Simulation summary

compound & symmetry & measured & theory & remark & result \\
\hline
Ti6Cd13LiCl38 & R-3 & - & r²SCAN+U+rVV10 & the magnetic order is undecided & total magnetic moment per atom 0.2 μ_B/atom \\
Li5KS3 & C2/m & - & PBE & - & total magnetic moment per atom 0.0 μ_B/atom \\
InMnNaS3 & P2_1 & - & r²SCAN & - & formation energy -1.1 eV/atom \\
CuTcKH9 & P-6m2 & - & r²SCAN & - & total magnetic moment per atom 0.0 μ_B/atom \\
chalcopyrite SnBeP2 & - & - & r²SCAN & - & total magnetic moment per atom 0.0 μ_B/atom \\
Hg2SO4 & P2/c & - & HSE06 & - & computed smallest direct band-gap energy Eg,dir 4.06 eV \\
AgI (silver(I) iodide) & Cm & AgI (phase not stated): density = 5.67 g/cm³ (298 K); AgI (wurtzite, P63mc): band gap = 2.8 eV (300 K) & HSEsol & - & computed smallest direct band-gap energy Eg,dir 1.38 eV; D_calc 5.84 g/cm3; energy relative to the most stable decomposition products 28 meV/atom \\
Fe2LiNaO4 & Cm & - & r²SCAN+U & - & total magnetic moment per atom 0.0 μ_B/atom \\